Calculated properties

PBEsol+DMFT run on CdMn2ZrO6 (space group No. 146) finished: long-time d-shell moment in the paramagnet (maximum over sites) = 4.788 Bohr magnetons, maximum short-time (τ = 0) d-shell moment = 4.809 Bohr magnetons
PBEsol+DMFT run on ZrTiSi2 (space group No. 38) finished: long-time d-shell moment in the paramagnet (maximum over sites) = 0.047 Bohr magnetons, maximum short-time (τ = 0) d-shell moment = 1.628 Bohr magnetons, effective mass enhancement = 1.096
PBEsol+DMFT run on W2Ti3C5 (space group No. 187) finished: long-time d-shell moment in the paramagnet (maximum over sites) = 0.153 Bohr magnetons, maximum short-time (τ = 0) d-shell moment = 1.516 Bohr magnetons, effective mass enhancement = 1.085
PBEsol+DMFT run on Y2Fe2CSi2 (space group No. 12), at 1.5 GPa finished: long-time d-shell moment in the paramagnet (maximum over sites) = 0.146 Bohr magnetons, maximum short-time (τ = 0) d-shell moment = 1.697 Bohr magnetons, effective mass enhancement = 1.176
PBEsol+DMFT run on CsCl-type VRu finished: long-time d-shell moment in the paramagnet (maximum over sites) = 0.432 Bohr magnetons, maximum short-time (τ = 0) d-shell moment = 1.888 Bohr magnetons, effective mass enhancement = 1.373
PBEsol+DMFT run on Mo2RuAl3 (space group No. 194), on the lattice of Nb2RuAl3 finished: long-time d-shell moment in the paramagnet (maximum over sites) = 0.133 Bohr magnetons, maximum short-time (τ = 0) d-shell moment = 1.818 Bohr magnetons, effective mass enhancement = 1.129
PBEsol+DMFT run on Pd4PtAg4 (space group No. 139), -1% uniaxial strain along [001] finished: long-time d-shell moment in the paramagnet (maximum over sites) = 0.034 Bohr magnetons, maximum short-time (τ = 0) d-shell moment = 0.645 Bohr magnetons, effective mass enhancement = 1.043
PBEsol+DMFT run on Co3NiCu8 (space group No. 164) finished: long-time d-shell moment in the paramagnet (maximum over sites) = 1.039 Bohr magnetons, maximum short-time (τ = 0) d-shell moment = 1.659 Bohr magnetons, effective mass enhancement = 2.826
PBEsol+DMFT run on ZrRhPdAu (space group No. 47), -1.6% uniaxial strain along [010] finished: long-time d-shell moment in the paramagnet (maximum over sites) = 0.013 Bohr magnetons, maximum short-time (τ = 0) d-shell moment = 1.175 Bohr magnetons, effective mass enhancement = 1.017
PBEsol+DMFT run on Rh4Co (space group No. 12) finished: long-time d-shell moment in the paramagnet (maximum over sites) = 0.968 Bohr magnetons, maximum short-time (τ = 0) d-shell moment = 1.743 Bohr magnetons, effective mass enhancement = 1.692
PBEsol+DMFT run on CoNi3S4 (space group No. 215) finished: long-time d-shell moment in the paramagnet (maximum over sites) = 0.343 Bohr magnetons, maximum short-time (τ = 0) d-shell moment = 1.533 Bohr magnetons, effective mass enhancement = 1.405
PBEsol+DMFT run on V6SnGe (space group No. 200) finished: long-time d-shell moment in the paramagnet (maximum over sites) = 0.351 Bohr magnetons, maximum short-time (τ = 0) d-shell moment = 1.922 Bohr magnetons, effective mass enhancement = 1.363
PBEsol+DMFT run on Hf2Mn3Ir (space group R-3m) (remark: not the ground state) finished: long-time d-shell moment in the paramagnet (maximum over sites) = 2.129 Bohr magnetons, maximum short-time (τ = 0) d-shell moment = 2.815 Bohr magnetons
PBEsol+DMFT run on CuSe2 (space group No. 58) finished: long-time d-shell moment in the paramagnet (maximum over sites) = 0.017 Bohr magnetons, maximum short-time (τ = 0) d-shell moment = 0.434 Bohr magnetons, effective mass enhancement = 1.009
PBEsol+DMFT run on arsenopyrite-type FeAsTe finished: long-time d-shell moment in the paramagnet (maximum over sites) = 0.061 Bohr magnetons, maximum short-time (τ = 0) d-shell moment = 1.604 Bohr magnetons
PBEsol+DMFT run on Pb2MgCrO6 (space group No. 87) finished: long-time d-shell moment in the paramagnet (maximum over sites) = 0.303 Bohr magnetons, maximum short-time (τ = 0) d-shell moment = 1.795 Bohr magnetons, effective mass enhancement = 1.254
PBEsol+DMFT run on Mo6GaSi (space group No. 200) finished: long-time d-shell moment in the paramagnet (maximum over sites) = 0.000 Bohr magnetons, maximum short-time (τ = 0) d-shell moment = 1.748 Bohr magnetons, effective mass enhancement = 1.098
PBEsol+DMFT run on MnFe2Al3 (space group P4/mmm), at 12 GPa finished: long-time d-shell moment in the paramagnet (maximum over sites) = 2.004 Bohr magnetons, maximum short-time (τ = 0) d-shell moment = 2.583 Bohr magnetons
PBEsol+DMFT run on MgTiAuPd (space group No. 216) finished: long-time d-shell moment in the paramagnet (maximum over sites) = 0.366 Bohr magnetons, maximum short-time (τ = 0) d-shell moment = 1.713 Bohr magnetons, effective mass enhancement = 1.268
PBEsol+DMFT run on Cd2CuZnO4 (space group P-42m) finished: long-time d-shell moment in the paramagnet (maximum over sites) = 0.953 Bohr magnetons, maximum short-time (τ = 0) d-shell moment = 0.985 Bohr magnetons
PBEsol+DMFT run on Nb2CuCS2 (space group P3m1), -0.5% biaxial strain in the (11-20) plane finished: long-time d-shell moment in the paramagnet (maximum over sites) = 0.087 Bohr magnetons, maximum short-time (τ = 0) d-shell moment = 1.673 Bohr magnetons, effective mass enhancement = 1.065
PBEsol+DMFT run on BaSr3Ni4Si4 (space group No. 107) finished: long-time d-shell moment in the paramagnet (maximum over sites) = 0.023 Bohr magnetons, maximum short-time (τ = 0) d-shell moment = 0.946 Bohr magnetons, effective mass enhancement = 1.077
PBEsol+DMFT run on PdIrGe (space group P63mc) finished: long-time d-shell moment in the paramagnet (maximum over sites) = 0.029 Bohr magnetons, maximum short-time (τ = 0) d-shell moment = 0.759 Bohr magnetons, effective mass enhancement = 1.013
PBEsol+DMFT run on WC-type NbN, -1% biaxial strain in the (10-10) plane finished: long-time d-shell moment in the paramagnet (maximum over sites) = 0.059 Bohr magnetons, maximum short-time (τ = 0) d-shell moment = 1.565 Bohr magnetons, effective mass enhancement = 1.068
PBEsol+DMFT run on cubic perovskite SrFeO3 (space group Pm-3m), +1.5% biaxial strain in the (110) plane finished: long-time d-shell moment in the paramagnet (maximum over sites) = 3.724 Bohr magnetons, maximum short-time (τ = 0) d-shell moment = 3.890 Bohr magnetons
PBEsol+DMFT run on NiAg2Sn2 (space group No. 187), on the lattice of NiCu2Sn2 finished: long-time d-shell moment in the paramagnet (maximum over sites) = 0.013 Bohr magnetons, maximum short-time (τ = 0) d-shell moment = 0.884 Bohr magnetons, effective mass enhancement = 1.054
PBEsol+DMFT run on Si2MoVN4 (space group No. 156) finished: long-time d-shell moment in the paramagnet (maximum over sites) = 0.412 Bohr magnetons, maximum short-time (τ = 0) d-shell moment = 1.820 Bohr magnetons, effective mass enhancement = 1.447
PBEsol+DMFT run on VTiSiC3 (space group P3m1) finished: long-time d-shell moment in the paramagnet (maximum over sites) = 0.117 Bohr magnetons, maximum short-time (τ = 0) d-shell moment = 1.658 Bohr magnetons, effective mass enhancement = 1.110
PBEsol+DMFT run on TiNiP (space group No. 187) finished: long-time d-shell moment in the paramagnet (maximum over sites) = 0.172 Bohr magnetons, maximum short-time (τ = 0) d-shell moment = 1.618 Bohr magnetons, effective mass enhancement = 1.203
PBEsol+DMFT run on TiTaAl6 (space group P4/mmm) finished: long-time d-shell moment in the paramagnet (maximum over sites) = 0.127 Bohr magnetons, maximum short-time (τ = 0) d-shell moment = 1.660 Bohr magnetons, effective mass enhancement = 1.081
PBEsol+DMFT run on BaTiMnP2O (space group No. 47), on the lattice of BaTiMnAs2O finished: long-time d-shell moment in the paramagnet (maximum over sites) = 3.743 Bohr magnetons, maximum short-time (τ = 0) d-shell moment = 3.892 Bohr magnetons
PBEsol+DMFT run on NiPdIn4 (space group No. 123) finished: long-time d-shell moment in the paramagnet (maximum over sites) = 0.047 Bohr magnetons, maximum short-time (τ = 0) d-shell moment = 0.948 Bohr magnetons, effective mass enhancement = 1.081